{"formula": "CuAgCdSnS4", "sg": "I-4", "xc": "mBJ", "mean electron effective mass [m_e]": 0.19}
{"formula": "Mg₄BeSe₂Te₃", "sg": "Imm2", "xc": "HSEsol", "mean electron effective mass [m_e]": 0.22}
{"formula": "B₆SbP₅", "sg": "P31m", "xc": "r2SCAN+D3(BJ)", "remark": "doubtful", "mean electron effective mass [m_e]": 0.36}
{"formula": "CsNO₃ (cesium nitrate)", "sg": "R32", "xc": "HSE06 hybrid DFT", "mean electron effective mass [m_e]": 1.45}